According to rev-vdW-DF2, subsurface interstitial H under the stepped Ir(211) surface (the most weakly bound atom of an adsorbed layer of 9.6 H atoms/nm² (7 per cell), with the others left on the surface, most stable site up to 2.15 Å deep) has a largest displacement of a host atom (in the cell, from all its H atoms together) of 0.10 Å and a strain energy of the host lattice (in the cell, from all its H atoms together) of 0.31 eV.